Computed values

| Formula | Case | Theory | Remark | Result |
|---|---|---|---|---|
| α-aluminum oxide | point defect Ru_{i}, charge -1, spin 1/2, about C1 symmetry, nucleus: Al with 6 O at 1.86 to 2.05 Å, 2.88 Å from the atom with the most spin | DD-PBE0 on HSE06 geometries | this charge is never the stable one | ²⁷Al quadrupolar coupling constant -7.13 MHz; Voronoi spin population of the atom 0.015 electrons |
| aluminum nitride | point defect Ta_{Al}, charge -1, spin 3/2, about Cs symmetry, nucleus: Al with 4 N at 1.85 to 1.92 Å, 2.93 Å from the atom with the most spin, mean of 2 alike | r2SCAN on HSE06 geometries | sensitive to the k-mesh; the sign means little, as η is near 1 | ²⁷Al quadrupolar coupling constant 1.92 MHz |